Relaxed structures from a DFT study of Zn on Hf's site near the interface of amorphous HfO2 on amorphous In3GaZn2O8

They can include metastable forms and reference structures, such as a clean host or a free molecule. Learned potentials proposed many of the starting structures, and made any amorphous part.

A periodic cell (Ga10Hf39In30O160Zn21, net moment 2 μB), relaxed in r2SCAN:
260
Lattice="11 0 0 0 11 0 0 0 26.6804" pbc="T T T"
O 4.328 5.754 0.338
In 1.706 9.271 0.264
O 5.073 0.019 0.513
Ga 0.84 4.094 0.743
O 3.458 8.275 0.733
O 10.5 5.402 0.898
In 9.634 1.835 0.954
Zn 5.074 1.888 1.083
O 0.385 7.808 1.132
O 7.002 5.313 1.421
Zn 6.9 7.404 1.424
O 7.41 9.674 1.475
O 8.845 7.353 1.582
In 9.605 9.4 1.794
O 0.583 2.623 1.913
O 0.694 10.233 1.906
In 1.881 0.968 2
O 1.932 5.066 1.982
In 4.86 9.52 1.963
In 3.649 6.516 2.126
Zn 7.217 0.427 2.296
In 8.879 5.269 2.338
O 3.575 2.171 2.42
Ga 0.721 6.47 2.402
O 9.229 0.416 2.483
O 6.429 2.284 2.511
Zn 5.927 4.129 2.454
O 9.142 3.205 2.762
O 5.379 7.62 2.76
O 3.125 10.421 2.937
Zn 3.026 3.809 3.297
O 2.101 7.353 3.295
O 4.6 5.028 3.467
O 5.779 10.718 3.546
O 10.498 5.928 3.662
In 1.526 9.263 3.706
Zn 4.241 0.869 3.839
O 10.253 9.094 3.888
Zn 7.751 2.448 3.976
In 10.991 3.393 3.989
O 7.88 5.622 4.239
O 0.687 1.281 4.263
In 9.939 0.131 4.521
In 5.765 6.586 4.668
In 9.232 7.379 4.675
O 1.853 3.959 4.787
O 7.999 0.698 4.947
O 7.277 8.104 4.868
In 6.632 9.95 5.329
O 3.488 1.352 5.491
O 9.781 3.656 5.641
O 7.04 3.102 5.684
O 3.828 6.919 5.667
O 1.84 9.313 5.759
Ga 8.076 4.657 5.862
In 1.53 1.156 6.236
In 2.603 5.271 6.225
O 4.735 9.716 6.329
O 6.309 5.521 6.373
O 10.65 0.041 6.522
Ga 3.345 8.475 6.522
O 9.893 7.937 6.557
Ga 4.249 0.419 6.905
Zn 5.489 3.595 6.879
In 7.619 1.434 6.968
Zn 0.314 9.171 6.984
O 7.455 10.358 7.212
O 5.557 1.576 7.422
O 3.817 4.242 7.508
O 8.814 5.315 7.451
O 1.004 5.533 7.473
In 10.569 3.977 7.673
O 2.723 0.299 7.9
O 0.847 2.258 7.926
Ga 9.136 7.054 7.944
O 9.072 2.325 8.088
Zn 6.353 6.065 8.187
O 2.829 8.091 8.254
In 10.304 0.575 8.571
O 6.329 4.08 8.806
O 7.528 7.558 8.752
O 0.49 9.76 8.862
Zn 1.465 6.72 8.979
In 7.021 9.676 9.103
O 10.405 7.017 9.287
Zn 5.409 1.304 9.434
Zn 2.125 1.933 9.361
In 2.636 9.789 9.522
In 4.308 4.456 9.566
O 4.968 10.373 9.6
O 7.28 1.196 9.713
O 9.049 10.026 9.74
In 8.009 3.352 9.763
O 10.038 4.235 9.803
O 5.269 6.426 9.84
O 3.979 2.438 9.893
O 2.644 5.638 10.238
Ga 10.508 8.791 10.258
O 10.422 1.2 10.525
O 2.307 0.447 10.74
O 1.328 8.008 10.705
Ga 9.796 5.901 10.783
In 7.005 7.062 11.018
In 3.755 7.181 11.128
O 1.648 2.948 11.201
O 7.999 5.253 11.176
O 6.654 9.097 11.178
In 8.521 0.557 11.268
O 9.161 7.654 11.339
In 10.598 3.028 11.604
O 3.535 9.148 11.587
Ga 5.146 10.116 11.581
Zn 0.757 0.379 11.848
O 8.485 2.687 11.778
In 3.558 1.906 11.941
O 4.061 4.066 12.1
In 2.032 4.777 12.114
O 10.805 9.685 12.077
O 5.434 0.885 12.242
O 10.872 5.237 12.176
O 5.398 6.764 12.558
In 1.348 8.341 12.788
Zn 8.04 4.205 12.914
In 9.134 8.792 13.106
O 8.086 10.707 13.079
O 10.798 1.489 13.159
O 2.595 6.586 13.183
Ga 4.982 5.101 13.275
O 2.61 0.971 13.58
O 5.2 9.832 13.652
O 6.401 4.118 13.836
O 10.712 7.501 13.874
O 1.218 3.91 13.957
Zn 5.862 8.036 14.028
O 7.722 7.712 14.085
Hf 6.352 0.402 14.24
O 9.214 4.578 14.407
Hf 10.981 5.584 14.373
Zn 3.386 10.342 14.356
Zn 9.748 0.7 14.697
Hf 1.165 2.006 14.685
O 2.236 8.757 14.686
O 4.312 5.297 15.01
O 5.215 1.946 15.102
Hf 3.151 6.993 15.365
O 0.475 10.935 15.383
O 8.05 0.426 15.451
Zn 8.299 6.725 15.568
O 10.419 2.406 15.674
O 4.902 7.973 15.717
Hf 5.809 3.906 15.803
O 1.491 5.912 15.827
O 5.765 10.703 16.13
O 2.465 2.365 16.202
O 9.999 5.956 16.248
O 3.103 10.688 16.315
O 7.494 2.833 16.38
Hf 9.261 3.86 16.424
O 6.963 5.455 16.385
Hf 1.338 9.729 16.684
Hf 4.325 1.195 16.807
O 7.651 7.902 17.088
O 2.503 7.808 17.308
Hf 5.827 8.961 17.272
Hf 7.81 0.941 17.376
O 4.569 3.509 17.384
O 10.797 8.291 17.378
O 0.155 4.126 17.577
Hf 0.627 6.408 17.643
O 9.565 10.715 17.666
Hf 2.059 3.338 17.881
O 5.944 1.366 18.183
O 8.656 4.678 18.228
O 9.261 2.106 18.274
Hf 7.132 6.045 18.33
Hf 9.028 8.869 18.345
O 5.321 7.3 18.425
O 7.261 10.07 18.422
O 1.347 10.652 18.496
O 3.363 1.844 18.631
O 4.482 9.827 18.61
O 2.177 5.208 18.701
O 0.921 2.165 19.091
Hf 10.554 0.581 19.231
Hf 3.575 8.056 19.321
Hf 5.179 2.889 19.414
Hf 10.098 3.682 19.436
O 6.094 4.711 19.378
O 10.694 5.882 19.513
O 8.359 7.213 19.504
O 1.492 7.738 19.787
O 10.04 9.498 20.005
Zn 5.912 10.632 20.032
Hf 2.62 0.628 20.089
O 6.929 2.708 20.407
Hf 1.529 5.776 20.642
O 3.612 6.477 20.607
O 4.611 1.112 20.695
O 9.893 1.932 20.722
O 8.79 4.522 20.754
O 2.826 9.684 20.78
O 5.018 8.804 20.902
O 0.728 0.176 20.998
O 0.544 3.982 21.035
O 4.297 3.702 21.125
Hf 9.305 6.388 21.144
Hf 0.708 9.097 21.208
O 7.259 10.642 21.37
O 2.36 1.91 21.692
O 0.099 6.983 21.91
Hf 0.39 2.137 22.073
Hf 7.549 3.628 22.083
O 8.045 7.642 22.115
Hf 4.374 5.478 22.21
O 6.397 5.275 22.38
O 2.259 5.657 22.549
Hf 4.205 2.137 22.613
Hf 3.871 9.141 22.646
Hf 8.171 9.599 22.626
O 10.228 9.447 22.773
O 1.943 8.586 22.861
O 4.208 0.036 23.108
O 8.795 5.341 23.102
O 6.245 2.399 23.194
O 4.823 7.391 23.246
O 8.926 2.642 23.296
O 4.052 4.042 23.621
O 0.634 0.674 23.725
O 0.468 3.252 23.811
Hf 7.223 6.666 23.811
Hf 1.331 6.875 23.833
O 7.213 8.72 24.249
O 8.617 10.961 24.242
Hf 9.759 4.191 24.545
O 3.231 1.841 24.554
Hf 7.54 1.728 24.676
Hf 10.499 10.258 24.669
O 6.127 0.249 24.925
O 10.904 5.918 24.899
O 3.733 9.211 24.871
O 5.731 5.813 25.003
O 2.8 6.317 25.047
O 0.564 8.506 25.246
Hf 4.128 0.141 25.265
Hf 1.196 1.89 25.274
O 8.057 3.54 25.492
O 8.363 6.362 25.493
Hf 3.869 4.321 25.588
Hf 4.468 7.393 25.629
Hf 7.27 9.922 26.074
O 10.852 0.568 26.194
O 10.611 3.123 26.196
O 9.272 9.176 26.21
O 2.178 3.521 26.283
Zn 6.767 4.714 26.294
O 5.304 3.164 26.352
Hf 10.01 7.136 26.353
O 2.392 0.327 26.519
O 7.939 0.984 26.635
O 6.033 8.309 26.564

A periodic cell (Ga10Hf39In30O160Zn21, charge +1, net moment 1 μB), relaxed in r2SCAN:
260
Lattice="11 0 0 0 11 0 0 0 26.6804" pbc="T T T"
O 4.322 5.747 0.344
In 1.71 9.273 0.272
O 5.086 0.01 0.51
Ga 0.839 4.098 0.743
O 3.459 8.272 0.74
O 10.496 5.402 0.893
In 9.635 1.835 0.956
Zn 5.087 1.882 1.082
O 0.386 7.808 1.134
O 7.001 5.308 1.426
Zn 6.902 7.4 1.427
O 7.412 9.676 1.482
O 8.846 7.354 1.586
In 9.61 9.399 1.797
O 0.582 2.623 1.908
O 0.699 10.233 1.91
In 1.882 0.97 2.005
O 1.93 5.065 1.987
In 4.864 9.516 1.969
In 3.651 6.512 2.135
Zn 7.224 0.418 2.323
In 8.881 5.268 2.337
O 3.58 2.17 2.413
Ga 0.724 6.472 2.405
O 9.235 0.413 2.482
O 6.43 2.277 2.517
Zn 5.93 4.123 2.462
O 9.145 3.204 2.759
O 5.383 7.615 2.765
O 3.131 10.421 2.937
Zn 3.027 3.804 3.293
O 2.104 7.349 3.303
O 4.601 5.022 3.474
O 5.781 10.711 3.557
O 10.502 5.921 3.662
In 1.537 9.262 3.711
Zn 4.25 0.874 3.83
O 10.263 9.091 3.892
Zn 7.76 2.449 3.973
In 10.994 3.396 3.982
O 7.886 5.618 4.239
O 0.694 1.28 4.257
In 9.949 0.129 4.517
In 5.774 6.58 4.667
In 9.241 7.376 4.675
O 1.858 3.942 4.789
O 8.008 0.692 4.941
O 7.286 8.095 4.878
In 6.641 9.941 5.332
O 3.495 1.349 5.486
O 9.787 3.646 5.641
O 7.048 3.097 5.682
O 3.838 6.909 5.673
O 1.857 9.306 5.768
Ga 8.085 4.653 5.86
In 1.54 1.164 6.227
In 2.612 5.262 6.214
O 4.749 9.705 6.344
O 6.316 5.512 6.371
O 10.667 0.037 6.519
Ga 3.359 8.463 6.528
O 9.905 7.93 6.56
Ga 4.258 0.413 6.891
Zn 5.496 3.589 6.865
In 7.634 1.43 6.955
Zn 0.324 9.167 6.977
O 7.477 10.354 7.211
O 5.57 1.567 7.411
O 3.822 4.227 7.5
O 8.821 5.305 7.455
O 1.016 5.518 7.472
In 10.576 3.969 7.665
O 2.741 0.306 7.905
O 0.853 2.25 7.928
Ga 9.153 7.042 7.945
O 9.08 2.317 8.094
Zn 6.367 6.062 8.178
O 2.851 8.078 8.269
In 10.317 0.568 8.561
O 6.338 4.078 8.807
O 7.545 7.546 8.762
O 0.509 9.752 8.865
Zn 1.477 6.702 8.97
In 7.039 9.663 9.095
Zn 2.151 1.923 9.34
O 10.424 7.003 9.289
Zn 5.419 1.292 9.408
In 4.318 4.456 9.546
In 2.658 9.789 9.513
O 4.992 10.358 9.609
O 7.286 1.187 9.714
O 9.066 10.015 9.738
In 8.012 3.341 9.761
O 10.041 4.229 9.805
O 5.277 6.428 9.829
O 3.999 2.435 9.884
O 2.653 5.62 10.249
Ga 10.523 8.777 10.245
O 10.429 1.185 10.523
O 2.328 0.442 10.739
O 1.348 7.993 10.712
Ga 9.806 5.886 10.789
In 7.009 7.052 11.01
In 3.75 7.189 11.093
O 1.664 2.93 11.209
O 8.008 5.243 11.206
O 6.703 9.105 11.2
In 8.519 0.537 11.255
O 9.175 7.638 11.325
In 10.61 3.021 11.58
O 3.559 9.146 11.597
Ga 5.174 10.107 11.578
Zn 0.755 0.355 11.802
O 8.499 2.665 11.776
In 3.589 1.901 11.916
O 4.072 4.049 12.123
In 2.047 4.757 12.127
O 10.81 9.669 12.087
O 10.88 5.209 12.191
O 5.462 0.883 12.251
O 5.384 6.764 12.545
In 1.321 8.296 12.789
Zn 8.05 4.167 12.923
In 9.126 8.758 13.085
O 8.169 10.731 13.12
O 10.816 1.487 13.152
O 2.572 6.564 13.22
Ga 4.997 5.103 13.274
O 2.66 0.951 13.569
O 5.23 9.833 13.65
O 6.419 4.134 13.858
O 10.686 7.446 13.873
O 1.229 3.858 13.974
Zn 5.844 8.021 14.024
O 7.706 7.699 14.073
Hf 6.337 0.431 14.249
Zn 3.417 10.283 14.341
O 9.279 4.399 14.429
Hf 10.988 5.527 14.389
Zn 9.679 0.63 14.549
Hf 1.241 1.92 14.633
O 2.188 8.765 14.683
O 4.326 5.316 15.014
O 5.193 1.967 15.113
O 0.421 0.022 15.413
Hf 3.123 6.989 15.354
O 8.026 0.464 15.464
O 10.316 2.441 15.582
Zn 8.305 6.809 15.596
O 4.865 7.989 15.706
Hf 5.784 3.916 15.815
O 1.476 5.894 15.841
O 5.731 10.72 16.114
O 2.424 2.364 16.205
O 9.959 5.964 16.23
O 3.054 10.717 16.259
O 7.437 2.833 16.426
O 7.057 5.41 16.39
Hf 9.147 3.934 16.522
Hf 1.32 9.74 16.684
Hf 4.298 1.19 16.818
O 7.621 7.918 17.099
O 2.451 7.832 17.291
Hf 5.782 8.992 17.268
Hf 7.791 0.957 17.384
O 4.524 3.534 17.383
O 10.757 8.31 17.371
O 0.129 4.129 17.546
Hf 0.606 6.432 17.648
O 9.532 10.736 17.692
Hf 2.055 3.367 17.873
O 5.919 1.374 18.187
O 9.301 2.162 18.178
O 8.643 4.726 18.301
Hf 7.097 6.088 18.343
O 5.298 7.321 18.427
Hf 8.997 8.889 18.369
O 7.223 10.082 18.423
O 4.408 9.845 18.524
O 1.347 10.66 18.48
O 3.351 1.859 18.629
O 2.154 5.238 18.69
O 0.921 2.183 19.074
Hf 10.568 0.59 19.224
Hf 3.542 8.088 19.307
Hf 5.163 2.913 19.415
O 6.081 4.723 19.361
Hf 10.122 3.698 19.451
O 10.688 5.887 19.511
O 8.335 7.227 19.521
O 1.47 7.759 19.777
O 10.037 9.511 20.005
Zn 5.908 10.675 20.043
Hf 2.633 0.642 20.094
O 6.932 2.732 20.392
Hf 1.525 5.797 20.647
O 3.598 6.509 20.606
O 4.611 1.129 20.694
O 9.897 1.933 20.689
O 8.816 4.51 20.784
O 2.849 9.687 20.774
O 4.963 8.903 20.894
O 0.739 0.176 20.987
O 0.559 3.985 21.029
O 4.286 3.717 21.121
Hf 9.29 6.391 21.163
Hf 0.692 9.101 21.221
O 7.273 10.641 21.366
O 2.355 1.916 21.692
O 0.09 6.989 21.904
Hf 0.386 2.137 22.079
Hf 7.541 3.647 22.097
O 8.04 7.649 22.125
Hf 4.366 5.497 22.21
O 6.389 5.294 22.372
Hf 4.201 2.154 22.626
O 2.253 5.671 22.55
Hf 8.171 9.607 22.638
Hf 3.867 9.143 22.686
O 10.23 9.449 22.773
O 1.938 8.594 22.86
O 4.195 0.049 23.115
O 8.779 5.35 23.111
O 6.243 2.403 23.183
O 8.931 2.649 23.284
O 4.82 7.396 23.264
O 4.051 4.056 23.616
O 0.631 0.682 23.721
O 0.473 3.258 23.803
Hf 7.21 6.679 23.827
Hf 1.329 6.882 23.85
O 8.624 10.971 24.239
O 7.206 8.732 24.255
Hf 9.761 4.192 24.544
O 3.235 1.86 24.559
Hf 7.541 1.729 24.676
Hf 10.499 10.263 24.68
O 6.128 0.256 24.922
O 10.894 5.924 24.895
O 3.733 9.219 24.884
O 5.726 5.808 25.011
O 2.794 6.323 25.053
O 0.566 8.511 25.249
Hf 4.13 0.153 25.273
Hf 1.197 1.895 25.277
O 8.053 3.547 25.477
O 8.353 6.375 25.502
Hf 3.875 4.315 25.591
Hf 4.466 7.39 25.644
Hf 7.263 9.929 26.086
O 10.858 0.569 26.195
O 10.609 3.123 26.189
O 9.269 9.183 26.212
O 5.308 3.153 26.345
O 2.174 3.528 26.28
Zn 6.77 4.714 26.299
Hf 10.004 7.139 26.358
O 2.396 0.335 26.519
O 7.944 0.99 26.628
O 6.035 8.306 26.569

A periodic cell (Ga10Hf39In30O160Zn21, net moment 2 μB), relaxed in r2SCAN:
260
Lattice="11 0 0 0 11 0 0 0 26.6804" pbc="T T T"
In 1.695 9.249 0.247
O 4.312 5.697 0.315
O 5.042 0.021 0.521
O 3.442 8.242 0.71
Ga 0.826 4.073 0.755
In 9.604 1.816 0.946
O 10.492 5.375 0.912
Zn 5.039 1.889 1.101
O 0.406 7.754 1.111
O 6.972 5.294 1.447
Zn 6.887 7.382 1.435
O 7.403 9.637 1.491
O 8.838 7.326 1.562
In 9.598 9.381 1.79
O 0.548 2.595 1.906
In 4.831 9.494 1.946
O 0.678 10.195 1.888
In 1.846 0.945 2.022
O 1.92 5.03 2.009
In 3.636 6.484 2.098
Zn 7.197 0.407 2.277
In 8.863 5.256 2.338
O 3.543 2.155 2.421
Ga 0.714 6.443 2.417
O 9.208 0.402 2.481
O 6.396 2.267 2.529
Zn 5.915 4.117 2.507
O 9.113 3.193 2.772
O 5.362 7.599 2.755
O 3.109 10.4 2.936
Zn 3.007 3.783 3.319
O 2.101 7.322 3.305
O 4.571 5.017 3.498
O 5.77 10.691 3.532
O 10.477 5.908 3.672
In 1.52 9.235 3.715
Zn 4.237 0.849 3.826
O 10.242 9.077 3.883
Zn 7.731 2.411 3.973
In 10.976 3.378 3.973
O 0.688 1.268 4.241
O 7.846 5.607 4.255
In 9.935 0.119 4.517
In 5.74 6.577 4.66
In 9.223 7.379 4.686
O 1.837 3.917 4.825
O 7.992 0.699 4.968
O 7.251 8.063 4.957
In 6.62 9.942 5.321
O 3.504 1.384 5.476
O 7.048 3.101 5.716
O 9.792 3.656 5.656
O 3.844 6.931 5.696
Ga 8.122 4.638 5.847
O 1.848 9.302 5.772
In 1.534 1.212 6.214
In 2.61 5.285 6.19
O 4.731 9.743 6.346
O 6.255 5.463 6.396
O 10.659 0.071 6.525
Ga 3.354 8.49 6.544
O 9.908 7.957 6.56
Ga 4.249 0.451 6.892
Zn 5.516 3.609 6.866
In 7.637 1.421 6.994
Zn 0.32 9.203 6.983
O 7.419 10.363 7.221
O 5.55 1.635 7.423
O 8.8 5.346 7.437
O 3.851 4.251 7.495
O 1.048 5.53 7.497
In 10.577 3.996 7.683
O 2.729 0.345 7.899
O 0.857 2.288 7.929
Ga 9.141 7.085 7.942
O 9.079 2.352 8.102
Zn 6.38 6.075 8.202
O 2.86 8.108 8.29
In 10.333 0.602 8.571
O 6.33 4.1 8.811
O 7.53 7.568 8.757
O 0.508 9.779 8.873
Zn 1.476 6.751 8.986
In 7.019 9.684 9.114
O 10.412 7.036 9.284
Zn 5.409 1.321 9.441
Zn 2.137 1.958 9.356
In 2.651 9.831 9.512
In 4.324 4.478 9.59
O 4.962 10.397 9.613
O 7.28 1.211 9.698
O 9.055 10.043 9.737
In 8.014 3.374 9.763
O 10.042 4.266 9.803
O 5.282 6.443 9.848
O 3.985 2.462 9.896
O 2.654 5.66 10.239
Ga 10.517 8.816 10.261
O 10.432 1.221 10.529
O 2.314 0.478 10.744
O 1.322 8.009 10.72
Ga 9.803 5.931 10.785
In 7.01 7.084 11.04
In 3.757 7.222 11.102
O 1.655 2.978 11.204
O 8.008 5.276 11.182
O 6.65 9.12 11.187
In 8.524 0.575 11.254
O 9.166 7.682 11.34
In 10.603 3.058 11.592
O 3.523 9.178 11.603
Ga 5.141 10.141 11.593
O 8.488 2.704 11.772
Zn 0.767 0.409 11.852
In 3.561 1.935 11.945
O 4.071 4.094 12.094
In 2.039 4.807 12.118
O 10.815 9.716 12.083
O 5.437 0.911 12.245
O 10.879 5.264 12.179
O 5.389 6.797 12.561
In 1.354 8.373 12.792
Zn 8.052 4.222 12.913
In 9.138 8.817 13.111
O 8.101 10.737 13.076
O 10.805 1.532 13.152
O 2.592 6.613 13.202
Ga 4.997 5.125 13.267
O 2.604 1.003 13.58
O 5.202 9.861 13.658
O 6.411 4.142 13.832
O 10.714 7.531 13.879
O 1.225 3.941 13.965
Zn 5.863 8.063 14.034
O 7.721 7.729 14.081
Hf 6.351 0.433 14.244
O 9.221 4.602 14.405
Hf 10.984 5.613 14.369
Zn 3.388 10.374 14.357
Zn 9.739 0.727 14.644
Hf 1.169 2.037 14.693
O 2.232 8.788 14.697
O 4.318 5.318 15
O 5.216 1.973 15.09
Hf 3.155 7.002 15.335
O 8.062 0.438 15.438
O 0.467 10.971 15.356
Zn 8.286 6.751 15.581
O 10.403 2.423 15.661
O 4.895 8 15.723
Hf 5.818 3.929 15.803
O 1.493 5.951 15.825
O 5.768 10.742 16.135
O 2.447 2.388 16.223
O 9.996 5.977 16.248
O 3.091 10.733 16.301
O 7.502 2.849 16.376
Hf 9.264 3.894 16.428
O 6.961 5.481 16.396
Hf 1.328 9.761 16.647
Hf 4.323 1.237 16.812
O 7.658 7.954 17.085
O 4.569 3.489 17.348
O 2.496 7.837 17.306
Hf 5.848 8.988 17.263
Hf 7.857 0.963 17.354
O 10.801 8.297 17.375
O 0.188 4.145 17.568
Hf 0.61 6.406 17.64
O 9.61 10.719 17.641
Hf 2.106 3.353 17.917
O 5.972 1.387 18.19
O 8.671 4.683 18.224
O 9.29 2.108 18.264
Hf 9.05 8.877 18.348
Hf 7.104 6.056 18.358
O 5.312 7.395 18.442
O 7.298 10.124 18.437
O 1.4 10.631 18.487
O 4.501 9.858 18.616
O 3.393 1.85 18.654
O 2.201 5.26 18.71
O 0.93 2.175 19.075
Hf 10.611 0.566 19.216
Hf 3.482 8.107 19.186
O 6.021 4.82 19.331
Hf 10.119 3.671 19.427
Hf 5.272 2.993 19.455
O 10.696 5.871 19.51
O 8.374 7.225 19.522
Zn 5.882 10.976 19.732
O 1.433 7.777 19.788
O 10.013 9.559 20.011
Hf 2.694 0.583 20.107
O 6.891 2.491 20.503
Hf 1.536 5.804 20.639
O 3.656 6.677 20.627
O 4.582 1.138 20.734
O 9.925 1.881 20.721
O 8.78 4.46 20.74
O 3.058 9.602 20.776
O 0.81 0.117 20.992
O 0.551 3.995 21.024
O 4.274 3.75 21.098
Hf 9.312 6.322 21.141
Hf 0.673 9.076 21.252
O 6.749 10.497 21.447
O 2.355 1.922 21.674
O 0.095 6.964 21.91
O 5.975 9.304 21.927
Hf 7.52 3.507 22.027
Hf 0.411 2.129 22.074
Hf 4.403 5.534 22.169
O 8.098 7.562 22.163
O 6.413 5.217 22.377
O 2.287 5.681 22.515
Hf 4.177 2.186 22.623
Hf 3.93 9.186 22.702
Hf 8.011 9.473 22.707
O 10.11 9.403 22.753
O 1.935 8.611 22.856
O 4.087 0.102 23.149
O 8.843 5.286 23.081
O 6.191 2.374 23.259
O 8.87 2.584 23.323
O 4.792 7.374 23.279
O 4.05 4.095 23.586
O 0.616 0.648 23.708
O 0.433 3.231 23.803
Hf 7.287 6.524 23.836
Hf 1.342 6.874 23.828
O 8.552 10.898 24.214
O 7.323 8.562 24.356
O 3.23 1.924 24.594
Hf 9.717 4.179 24.575
Hf 10.46 10.235 24.64
Hf 7.493 1.699 24.698
O 6.109 0.148 24.907
O 10.934 5.893 24.897
O 3.752 9.218 24.86
O 5.764 5.782 25.019
O 2.793 6.301 25.043
O 0.548 8.496 25.222
Hf 4.104 0.171 25.279
Hf 1.157 1.879 25.276
O 8.043 3.477 25.545
O 8.432 6.17 25.505
Hf 3.844 4.261 25.561
Hf 4.475 7.352 25.599
Hf 7.263 9.878 26.105
O 10.796 0.549 26.159
O 10.599 3.099 26.198
O 9.273 9.141 26.218
O 5.296 3.101 26.315
O 2.143 3.511 26.285
Zn 6.735 4.649 26.335
Hf 10.029 7.102 26.352
O 2.351 0.317 26.493
O 7.903 0.927 26.647
O 6.001 8.291 26.587
